Computed values

TaS (space group P-6m2) / GGA-PBE / a 3.273 Å / c-axis lattice parameter 3.344 Å / mass density 11.40 g cm⁻³ / mean nearest-neighbor separation 2.523 Å / shortest interatomic distance d<sub>min</sub> 2.523 Å; vs lab value: TaS (phase not stated): density 9.2 g/cm³
orthorhombic NaRbS<sub>3</sub> (space group Cmc2<sub>1</sub>, No. 36) / revTPSS / hole effective mass m<sub>h</sub>* harmonically averaged over directions 3.008 m_e
α-cristobalite silicon(IV) oxide (space group P4<sub>1</sub>2<sub>1</sub>2, No. 92) / HSE06@PBE / computed band-gap energy 7.57 eV; vs lab value: SiO2 (phase not stated): band gap 9.0 eV (indirect)
trigonal tellurium(0001) slab (space group P3<sub>1</sub>21, No. 152), film thickness 7.9 Å / LDA / surface energy σ 0.84 J m⁻²
trigonal MoN<sub>2</sub>W (space group P3m1, No. 156), neutral point defect V<sub>N</sub> (site 3 of 4), periodic cell with 32 atoms / GGA-PBE / N(E) within ~0.4 eV of E<sub>F</sub> 0.411 states/eV per atom
rhombohedral Al<sub>2</sub>NP (space group R-3m, No. 166), point defect C<sub>N</sub>, 1/7 substitution / r²SCAN / N(E) within ~0.4 eV of E<sub>F</sub> 0.151 states/eV per atom
vacancy-ordered double perovskite Cs2TeCl6 (space group Fm-3m), (111) surface, 6.0 Å film / GGA-PBE / surface energy σ 0.07 J m⁻²
rock-salt LaSe (space group Fm-3m), (110) surface, 17.0 Å film / GGA-PBEsol / surface energy σ 1.03 J m⁻²
rhombohedral InO<sub>4</sub>ScZn(11-20) slab (space group R3m, No. 160), film thickness 5.2 Å / LDA (remark: doubtful: it includes the strain energy of another functional's geometry) / surface energy σ 1.35 J m⁻²
wurtzite indium mononitride(11-20) slab (space group P6<sub>3</sub>mc, No. 186), film thickness 5.3 Å / GGA-PBE (remark: doubtful: it includes the strain energy of another functional's geometry) / surface energy σ 1.33 J m⁻²
Ti3MoCN3 (space group Amm2) / GGA-PBEsol / N(E) within ~0.4 eV of E<sub>F</sub> 0.358 states/eV per atom
molybdenum(IV) selenide (MoSe<sub>2</sub>), 2D sheet / SCAN / CBM depth below vacuum 4.05 eV
trigonal C<sub>2</sub>SiTa(11-20) slab (space group P3m1, No. 156), film thickness 6.4 Å / GGA-PBE / electron work function 4.12 eV
orthorhombic iron monosulfide (FeS) (space group Pnma, No. 62), (001) surface, film thickness 11.1 Å / r²SCAN (remark: doubtful: it includes the strain energy of another functional's geometry) / surface energy σ 0.56 J m⁻²
FeB-type titanium monosilicide, point defect Sb<sub>Si</sub>, 1/16 substitution / GGA-PBE / substitutional energy 1.91 eV
orthorhombic sodium ferrate(VI) (Na<sub>2</sub>FeO<sub>4</sub>) (space group Cmcm, No. 63), point defect Mg<sub>Na</sub> (6-fold site), 8.33% Mg doping / LDA / total magnetization of the cell 11 Bohr magnetons / highest spin magnetic moment among all atomic sites 1.257 Bohr magnetons